Calculations on Co4AsP3Se4 (Cm, monoclinic) with DFT-HSE06 (remark: doubtful) yield a computed Eg^dir of 0.870 eV.

With DFT-r2SCAN, we obtain for V2MoCrN4 (P-6m2, hexagonal) a bulk elastic modulus of 355 GPa.

With DFT-r2SCAN, we obtain for Hf4InGa (Cmmm, orthorhombic) (+1.2% axial strain in the [010] direction) a DOS near EF (about ±0.2 eV) of 0.356 states/eV per atom, an energy difference ΔE with respect to the unstrained lattice of 0.538 meV per atom and a uniaxial stress (tension positive) of 0.541 GPa.

With r²SCAN+rVV10, we obtain for LaTiAl2O6 (P4/mmm, tetragonal) (remark: doubtful: it includes the strain energy of another functional's geometry) a formation energy from the elements of -3.20 eV atom⁻¹.

With optB88-vdW, we obtain for CH3F2NOS (P-1) (remark: doubtful) a direction-averaged hole mass mh (harmonic mean) of 7.033 m_e.

Calculations on Hf2PdN (Cmcm, orthorhombic) with HSE12s yield a computed energy band gap of 0.00 eV.

Calculations on USn3 (P4/mmm, tetragonal) ((110) plane strained biaxially by +1.5%) with DFT-PBEsol yield a relative change in the (110) interplanar spacing of -0.884 %.

Calculations on MgGeO3 (P21/m, monoclinic) (+3% axial strain in the [010] direction) with HSE06+D3 yield an electron band mass of 0.39 m_e.

With DFT (LDA), we obtain for Ba3CaSe4 (P4/mmm, tetragonal) a G_VRH of 25.86 GPa, a Young's modulus (Voigt–Reuss–Hill average) of 65.27 GPa, a C11 of 77.85 GPa, a C12 of 44.16 GPa and a C13 of 14.48 GPa.

Calculations on NbIrGa5 (P4/mmm) (at 5 GPa) with DFT-PBEsol yield a volume of 15.7 A^3/atom.

Calculations on TiW2NiSi4 (Pm, monoclinic) (+2.4% axial strain along [010] at fixed cross-section) with PET-OMat-S (machine-learned potential) (remark: doubtful: it relaxed to a cell whose proportions differ from the given one's by over 8%) yield an energy difference ΔE with respect to the unstrained lattice of 6.117 meV per atom and a uniaxial stress (tension positive) of 5.669 GPa.

Calculations on Nb5WV4 (P4/mmm, tetragonal) with DFT-PBEsol (remark: without LO-TO splitting) yield a highest phonon wavenumber at q = 0 (without LO–TO splitting) of 250 cm⁻¹.

With SevenNet-0 (machine-learned potential), we obtain for TaRhCoPt (Pmmm, orthorhombic) a volume of 14.4 A^3/atom.

With DFT-r2SCAN, we obtain for Zr2NbB6 (R-3m, rhombohedral) a volume of 9.9 A^3/atom.

Calculations on Ta4WMo3 (C2/m, monoclinic) with MACE-MPA-0 (machine-learned potential) yield a transverse wave speed cT in a polycrystalline solid of 2.357 km s⁻¹ and an elastic Debye temperature θD of 307.9 K.

With DFT-r2SCAN, we obtain for HfTiPt2Cu2In2 (I-4) a DOS near EF (about ±0.4 eV) of 0.401 states/eV per atom.